Within HSE06 fit to orders, Monte Carlo, monoclinic SrFe<sub>2</sub>O<sub>4</sub> (P2<sub>1</sub>, monoclinic) (couplings: orders-hse06, transition: Néel, kelvin: 300) (remark: classical, and 969 K with the quantum factor) is found to have a Néel temperature from HSE06 energy mapping of 692 K.
Within HSE06 fit to orders, Monte Carlo, tetragonal Ba<sub>2</sub>SnTcO<sub>6</sub> (P4/mmm, tetragonal) (transition: Néel) is found to have a Néel temperature from HSE06 energy mapping of 615 K.
CuNi2O3 (C2/m) was studied in HSE06 fit to orders, Monte Carlo (remark: classical, and 571 K with the quantum factor), where its Néel temperature from HSE06 energy mapping equals 253 K.
Within HSE06 fit to orders, Monte Carlo, monoclinic Cu<sub>2</sub>O(SeO<sub>4</sub>) (C2/c, monoclinic) (transition: Néel) is found to have a Néel temperature from HSE06 energy mapping of 36 K.
orthorhombic vanadium monoxide (Pbcm, orthorhombic) (transition: Néel) was studied in HSE06 fit to orders, Monte Carlo, where its Néel temperature from HSE06 energy mapping equals 946 K.
monoclinic SrV<sub>2</sub>O<sub>5</sub> (C2/c, monoclinic) (transition: Néel) was studied in HSE06 fit to orders, Monte Carlo, where its Néel temperature from HSE06 energy mapping equals 34 K.
Within HSE06 fit to orders, Monte Carlo, tetragonal ScOsO<sub>4</sub> (P-42<sub>1</sub>m, tetragonal) (transition: Néel) is found to have a Néel temperature from HSE06 energy mapping of 294 K.
Within HSE06 fit to orders, Monte Carlo, Cs2Na2Tc2O3(PO4)2 (R32) (transition: Néel) is found to have a Néel temperature from HSE06 energy mapping of 499 K.
Within HSE06 fit to orders, Monte Carlo, NaMnAs (P4/nmm) (couplings: orders-hse06, transition: Néel, kelvin: 300) (remark: classical, and 498 K with the quantum factor) is found to have a Néel temperature from HSE06 energy mapping of 351 K.
Within HSE06 fit to orders, Monte Carlo, tetragonal FeOsO<sub>4</sub> (I4<sub>1</sub>md, tetragonal) (remark: classical, and 1050 K with the quantum factor) is found to have a Néel temperature from HSE06 energy mapping of 679 K.
Within HSE06 fit to orders, Monte Carlo, tetragonal KCuFeO<sub>2</sub>F<sub>2</sub> (P4/nmm, tetragonal) (couplings: orders-hse06, transition: Néel, kelvin: 300) (remark: classical, and 367 K with the quantum factor) is found to have a Néel temperature from HSE06 energy mapping of 176 K.
MnV4O5 (C2/m) (transition: Néel) was studied in HSE06 fit to orders, Monte Carlo (remark: from a model that lacks a coupling along its rows), where its Néel temperature from HSE06 energy mapping equals 487 K.
TiTcO4 (I41md) (transition: Néel) was studied in HSE06 fit to orders, Monte Carlo, where its Néel temperature from HSE06 energy mapping equals 101 K.
Experiment gives La2CuO4 (Cmce) a Néel temperature of 290 K (orthorhombic, approximate, neutron diffraction). orthorhombic lanthanum cuprate (transition: Néel) was studied in HSE06 fit to orders, Monte Carlo, where its Néel temperature from HSE06 energy mapping equals 211 K.
rhombohedral SrOs<sub>2</sub>O<sub>6</sub> (R32, rhombohedral) was studied in HSE06 fit to orders, Monte Carlo (remark: classical, and 1990 K with the quantum factor), where its Néel temperature from HSE06 energy mapping equals 1011 K.
Within HSE06 fit to orders, Monte Carlo, rutile-type iron dioxide (transition: Néel) is found to have a Néel temperature from HSE06 energy mapping of 308 K.